hybrid DFT (HSE06) run on cubic Sc2RhPd (space group No. 225) finished: computed electronic band gap = 0.00 eV